Task: estimate the DFT (r2SCAN) result for tetragonal Fe4 Os1 (space group No. 139).
Answer: magnetization μ_0M (r2SCAN) 0.00 T